We ran mBEEF on CuP2Zr (P4/nmm, #129) and found that its energy of formation is -0.8 eV per atom. When Au3Ni5Sn4Zr4 (P-43m, #215) is calculated with vdW-DF2, the energy of formation is -0.3 eV per atom. When cesium hexabromobismuthate(III) (Cs3BiBr6) (Fm-3m, #225) is calculated with LDA (remark: doubtful: it includes the strain energy of another functional's geometry), the energy of formation is -1.6 eV per atom. We ran PBEsol on CrNb3 (P4/mmm, #123) and found that its energy of formation is 0.1 eV per atom. We ran SCAN on AlB2-type magnesium diboride (P6/mmm, #191) and found that its energy of formation is -0.2 eV per atom. As measured, it has a formation enthalpy of -0.192 eV/atom (298 K). We ran N12 on Hg7MgS4Se4 (P3m1, #156) and found that its energy of formation is -0.2 eV per atom. We ran PET-OMat-S (machine-learned potential) on Ir2RuSi2 (P-3m1, #164) and found that its energy of formation is -0.5 eV per atom. We ran PBEsol on GeLa4Mg3 (P4/mmm, #123) and found that its energy of formation is -0.3 eV per atom. We ran HSE06 on P2ScTi (P4/mmm, #123) (remark: doubtful: it includes the strain energy of another functional's geometry) and found that its energy of formation is -1.4 eV per atom. When calcium bismuthide (Ca3Bi2) (R-3c, #167) is calculated with MACE-MPA-0 (machine-learned potential), the energy of formation is -0.8 eV per atom. In the lab, Ca3Bi2 (phase not stated) shows a formation enthalpy of -528 kJ/mol. When AsF5Mg (Immm, #71) is calculated with PBEsol, the energy of formation is -2.6 eV per atom. We ran PET-OMat-S (machine-learned potential) on CrRh5 (P4/mmm, #123) and found that its energy of formation is 0.0 eV per atom. When AsCuGa2Se2 (I-4m2, #119) is calculated with PBEsol, the energy of formation is -0.4 eV per atom. When NiPd2Sc4Zn (R-3m, #166) is calculated with mBEEF, the energy of formation is -0.7 eV per atom. We ran PBEsol on Ag4Au3In3Ni2 (P3m1, #156) and found that its energy of formation is 0.1 eV per atom. We ran PBEsol on BaCe2O4 (Cmcm, #63) and found that its energy of formation is -3.2 eV per atom. We ran r2SCAN+rVV10 on C4HfSiTa2 (P3m1, #156) (remark: doubtful: it includes the strain energy of another functional's geometry) and found that its energy of formation is -0.2 eV per atom. When CoFe2MnNi (Fmm2, #42) is calculated with r2SCAN (remark: doubtful: it includes the strain energy of another functional's geometry), the energy of formation is 0.1 eV per atom. We ran r2SCAN on Al12NbTi3 (Im-3m, #229) and found that its energy of formation is -0.4 eV per atom. We ran SevenNet-l3i5 (machine-learned potential) on AgLaNTi (Cmcm, #63) and found that its energy of formation is -0.9 eV per atom. We ran PBEsol on Cd5MgSTe5 (Pmm2) and found that its energy of formation is -0.5 eV per atom. When ordered Sn0.75Ge0.25O2 (C222, #21) is calculated with PBEsol, the energy of formation is -1.6 eV per atom. When GeMn6N2Zn (P4/mmm, #123) is calculated with LDA, the energy of formation is -0.4 eV per atom. When Fe2Ni2Pd5Si (P4/mmm, #123) is calculated with OFR2, the energy of formation is -0.1 eV per atom. We ran PET-MAD-S 1.6 (machine-learned potential) on GeIn2S4 (C2/m, #12) and found that its energy of formation is -0.6 eV per atom. We ran BEEF-vdW on Cl6CsK4Rb (C2/m, #12) (remark: doubtful: it includes the strain energy of another functional's geometry) and found that its energy of formation is -2.1 eV per atom. We ran PBEsol on BaBiHZn (P3m1, #156) and found that its energy of formation is -0.6 eV per atom. When Ta3Ti4 (I4/mmm, #139) is calculated with HSE06 (remark: doubtful: it relaxed to a cell whose proportions differ from the given one's by over 8%), the energy of formation is 0.2 eV per atom. When Sr4Al5Zn (Amm2) is calculated with SevenNet-0 (machine-learned potential) (remark: doubtful: it relaxed to a cell whose proportions differ from the given one's by over 8%), the energy of formation is -0.2 eV per atom. We ran vdW-DF2 on Nb3Se8W (P-6m2, #187) and found that its energy of formation is -0.7 eV per atom. We ran vdW-DF2 on Hg3SeTe4Zn2 (Immm, #71) (remark: doubtful: it includes the strain energy of another functional's geometry) and found that its energy of formation is 0.1 eV per atom. We ran PBEsol on Ac2Cl2SeTe (P-3m1, #164) and found that its energy of formation is -2.0 eV per atom.